* single Cl atom on free-standing monolayer 1H-WS₂ with two S vacancies, one per face, as close together as possible: r²SCAN+rVV10 (remark: barely checked against measurements) binding energy at the most stable site (relative to the free atom, positive if bound) 3.27 eV, energy relative to ½ Cl₂, at its deepest site -1.98 eV, ΔE vs a pristine-sheet adatom (deepest site) -2.47 eV
* Al in Fm-3m, F-H pair (F off-centre on a vacant Al site and interstitial H), 108-site supercell, 2.66 Å apart, sharing 1 host neighbour, F beside 3 Al, H beside 4 Al: PBEsol on rescaled r²SCAN geometries (remark: not checked against measurements; may include binding to the vacancy beside F; the interaction reaches far, so further shells and periodic images may matter) binding energy (positive for attraction) 0.013 eV
* Mo in Im-3m, Mn-Mn pair (Mn on Mo's site), 108-site supercell, 3.11 Å apart, on lattice sites 3.15 Å apart, sharing 4 host neighbours, parallel moments: PBEsol on rescaled r²SCAN geometries (remark: the same calculation in r2SCAN missed its lab check on indium's pairs in Cu and Ag; the functionals find different magnetic states) binding energy (positive for attraction) -0.024 eV
* one Cs atom on free-standing monolayer 1T-HfSe2 with two Se vacancies, one in each face and as close as they can be: rev-vdW-DF2 on r²SCAN+rVV10 geometries (remark: the same calculation in r2SCAN+rVV10 missed its lab check; the empty opening is metastable) binding energy at the most stable site, relative to the free atom (positive = bound) 2.48 eV, energy at the top of the pass-through barrier, relative to the atom far from the sheet 0.30 eV, ΔE at the most stable site, relative to an adatom on the defect-free sheet 0.22 eV, ΔETS for passing through the sheet (ref. adatom on pristine sheet) 2.99 eV